Computed values

VTa₄HfC₆ (space group P-3m1)
functional: r2SCAN+D3(BJ)-ATM
formation energy: -0.79 eV per atom